Calculated properties

Q: What does RPBE//rev-vdW-DF2 give for the EtCp-covered Ru(0001) surface (1.9 ligands/nm²) with one O adatom added (slab cell with a surface area of 1.59 nm²) (remark: the same calculation in rev-vdW-DF2 missed its lab check on clean surfaces)?
A: The formation energy (against H2O(g) and H2(g)) is 0.25 eV.

Q: What does harmonic transition-state theory on r2SCAN+rVV10//rev-vdW-DF2 give for CH$_3$CCHCCH* → CH$_2$CCHCCH* + H* on Mo(321) (remark: the same calculation in rev-vdW-DF2 missed its lab check on barriers)?
A: The log10 of the forward rate constant in s⁻¹ (200 °C) is 9.0, the log10 of the forward rate constant in s⁻¹ (300 °C) is 9.7, the log10 of the forward rate constant in s⁻¹ (400 °C) is 10.1 and the log10 of the backward rate constant in s⁻¹ (300 °C, per site at unit coverages) is 6.5.

Q: What does transition-state theory on optB88-vdW//r2SCAN+rVV10 give for the reaction HfCpCl3 → Hf(C5H5)Cl2* + Cl* (HfCpCl3 = trichloro(cyclopentadienyl)hafnium) on amorphous HfO2 with 6.7 OH per nm² (1.19 nm² cell, gas at 10 Pa) (remark: r2SCAN+rVV10 missed its lab check on sticking probabilities; one patch of a glass that a learned potential made)?
A: The log10 of the rate constant of the reaction from the adsorbed state in s⁻¹ (250 °C) is 6.0.

Task: estimate the PBE0-D3(BJ)//ωB97X-D3(BJ) result for the gas-phase dissociative electron attachment e⁻ + SiMe2(NEtMe) → SiMe2 + NEtMe⁻ (remark: not checked against measurements).
Answer: thermochemical threshold energy at 0 K 2.45 eV

Task: estimate the r2SCAN+rVV10 result for the reaction O-H* + Ru(EtCp)(NC4H4) → O-Ru(EtCp)* + pyrrole (Ru(EtCp)(NC4H4) = (ethylcyclopentadienyl)(pyrrolyl)ruthenium) at a full inhibitor layer of bis(dimethylamino)dimethylsilane (bound by SiMe2(NMe2)2 + H* → SiC4H12N* + C2H7N; 2.1 per nm²), less one molecule per cell, on amorphous SiO2 with 4.1 OH per nm² (1.45 nm² cell) (remark: not checked against measurements; one patch of a glass that a learned potential made; the reference layer relaxed to a lower form; the slab has a lower form).
Answer: reaction energy (from the separated reactants to the adsorbed products) 0.02 eV and reaction energy (from the separated reactants to the separated products) 1.14 eV

Q: What does PBEsol ΔSCF on r2SCAN+rVV10 geometries give for a C atom (in C8H8O2Ru; bonded to O and Ru; one of 2 alike) of the adsorbed product of the step Ru(chd)(CO)3 → Ru(chd)(CO)2* + CO (chd = 1,3-cyclohexadiene) on (0001)-oriented α-Al$_2$O$_3$ with its surface hydroxylated to 15.3 bridging OH per nm² (0.73 nm⁻² coverage) (remark: its lab check passed, but had no case like this; the product may have lower forms)?
A: The core-level C 1s binding energy (from the vacuum level of the adsorbate-free surface, calibrated to one measured line) is 291.11 eV.

Task: estimate the r2SCAN+rVV10//rev-vdW-DF2 result for the reaction Ti(CH3)2Cp2(g) + 17/2 [AlH(CH3)2]2(g) → Al3Ti(s) + 2 AlCp(g) + 12 Al(CH3)3(g) + 17/2 H2(g) (remark: this method missed its lab check, putting depositions too far uphill).
Answer: electronic reaction energy 8.69 eV, reaction free energy with each gas at 1 bar (200 °C) -1.10 eV, reaction free energy with each gas at 1 bar (300 °C) -2.96 eV and reaction free energy with each gas at 1 bar (400 °C) -4.82 eV

Task: estimate the B3LYP-D4/C-PCM with 12 explicit outer waters result for TiOF$_3$(OH)²⁻ (aq) (square pyramidal, singlet).
Answer: mean bond length from Ti to F 1.914 Å, mean bond length from Ti to oxo 1.699 Å, mean bond length from Ti to hydroxide 1.934 Å, number of hydrogen bonds donated to the outer waters 1 and number of hydrogen bonds accepted from the outer waters 8

Task: estimate the r2SCAN on HSE06 geometries result for the $\mathrm{O_{i}}$-$\mathrm{V_{Si}}$ complex in 4H-SiC in No. 186 (4H polytype, charge -1, spin 1/2, on the hexagonal site of Si, about Cs symmetry, nucleus: O with 2 C at 1.51 Å, part of the defect, 2.38 Å from the atom with the most spin) (remark: in a test radical the isotropic part was over 25% off the all-electron value).
Answer: isotropic ¹⁷O hyperfine coupling a -92.8 MHz and axial ¹⁷O hyperfine coupling b (A∥ = a + 2b) -5.70 MHz

Task: estimate the LAK on r2SCAN geometries result for an H atom (of a hydroxyl; nearest O at 0.982 and 1.80 Å; its O has Ga at 1.96 Å (which has 4 O), In at 2.20 Å (6 O), In at 2.49 Å (6 O)) at interstitial H (charge +1; as a hydroxyl; nearest metals Zn at 2.4 Å, Ga at 2.5 Å, Ga at 2.6 Å, In at 2.8 Å and In at 3.0 Å) in low-density amorphous structure of InGaZnO$_4$ at 4.75 grams per cubic centimetre (remark: such values missed their lab check, which had only other elements; a learned potential made the glass; includes a lasting rearrangement of the glass).
Answer: quadrupole coupling C_Q of ²H 0.234 MHz and field-gradient asymmetry η 0.07

Q: What does rev-vdW-DF2//r2SCAN+rVV10 give for hydroxylated anatase TiO$_2$(001) (4.7 terminal OH per nm²) with adsorbed SF$_4$ (coverage 0.78 per nm², reacted: split into SF2 (on O) and 2 × F (on Ti), 2 S-F bonds opened) (remark: not checked against measurements; the real surface's reconstruction is left out; other products may be lower)?
A: The reactive adsorption energy from the gas (negative if exothermic) is -2.10 eV.

Task: estimate the r2SCAN ΔSCF result for $\mathrm{Sb_{Ga}}$ in CuAu-I ordered In$_{0.5}$Ga$_{0.5}$As in No. 115 (In and Ga in alternate (001) planes (the real alloy is mostly random), charge +2, atom: As with 1 Ga at 2.53 Å, 1 Sb at 2.63 Å and 2 In at 2.67 Å, 2.6 Å from the defect) (remark: such values missed their lab check; one k-point can split like atoms by about 0.3 eV; less sure, as charge may have moved towards the hole).
Answer: core-level As 3d binding-energy shift (relative to the perfect crystal) 0.92 eV and final-state (screening) part of the As 3d shift (relative to the perfect crystal) -0.12 eV

Task: estimate the transition-state theory on optB88-vdW//r2SCAN+rVV10 result for the reaction [C2H3O2]* + Mo(PhEt)2 → [C2H3O2]Mo(PhEt)* + PhEt (Mo(PhEt)2 = bis(ethylbenzene)molybdenum) at a full inhibitor layer of acetic acid (bound by AcOH → C2H3O2* + ½ H2; 5.6 per nm²) on bare TiN(100) (1.78 nm² cell, gas at 10 Pa) (remark: not checked against measurements; a spectator ligand has slipped on or left its metal; an unconfirmed saddle; with estimated vibrations).
Answer: log10 of the net rate per site in s⁻¹, ignoring competing reactions (150 °C) -35.3, log10 of the net rate per site in s⁻¹, ignoring competing reactions (250 °C) -28.9 and log10 of the net rate per site in s⁻¹, ignoring competing reactions (350 °C) -24.5

Task: estimate the RPBE//rev-vdW-DF2 result for the conversion of adsorbed MoO$_2$(NH) to adsorbed MoO(OH)N on Mo/N-terminated β-Mo$_2$N(001) (remark: this method puts whole depositions too far uphill).
Answer: reaction energy (each species adsorbed separately) 0.31 eV

Q: What does PBE0-D3(BJ)//ωB97X-D3(BJ) give for gaseous AlH3(OMe2) (name: (dimethyl ether)trihydridoaluminium) (remark: not checked against measurements)?
A: The vertical ionization energy is 9.68 eV and the adiabatic ionization energy is 8.54 eV.

Q: What does optB88-vdW//r2SCAN+rVV10 give for (cyclopentadienyl)tris(dimethylamido)hafnium adsorbed on a full inhibitor layer of benzotriazole (bound by benzotriazole → C6H4N3* + ½ H2; 4.7 per nm²) on bare (111) face of copper (in-plane cell area 1.48 nm²) (remark: not checked against measurements)?
A: The molecular adsorption energy (negative if bound) is -0.83 eV.